r2SCAN meta-GGA run on HgZn2S3 (space group No. 9) finished: computed VBM–CBM gap = 1.46 eV
r²SCAN+rVV10 run on KSbP2Se6 (space group No. 4) finished: computed VBM–CBM gap = 2.08 eV